| Formula | Symmetry | Functional | Result |
|---|---|---|---|
| PdIr | Pmmn | r²SCAN | formation energy 0.1 eV atom⁻¹ |
| SnPd₄Ca₂Sb₃ | P4̄m2 | r²SCAN | ρ × λ (worst axis) 17.5 ×10⁻¹⁶ Ω m² |
| Al₃GaCu₄Y₂ | P4̄m2 | r²SCAN | imaginary part of the dielectric constant due to interband transitions at 0.5 eV 64; imaginary part of the dielectric constant due to interband transitions at 0.75 eV 37; imaginary part of the dielectric constant due to interband transitions at 1 eV 28; imaginary part of the dielectric constant due to interband transitions at 1.25 eV 18; imaginary part of the dielectric constant due to interband transitions at 1.5 eV 16; imaginary part of the dielectric constant due to interband transitions at 2 eV 6.2 |
| Ca3PBr3 | P21/m | HSE06 | calculated E_g (direct) 2.59 eV; calculated E_gap with SO coupling 2.58 eV |
| ZnCaSb₂ | Pnma | r²SCAN+rVV10 | N(E_F) with SOC 0.07 per eV per atom |
| MnCoPd6 | P4/mmm | r²SCAN | formation energy -0.2 eV atom⁻¹ |
| Ba₅As₂O₁₂S₂ | Pm | r²SCAN | mean Ba Bader volume 24.7 Å³; mean As Bader volume 8.0 Å³; mean S Bader volume 17.7 Å³; mean O Bader volume 16.6 Å³ |
| CaN₂H₆Cl₂ | Imma | r²SCAN+rVV10 | volume per atom 13 Å³ per atom |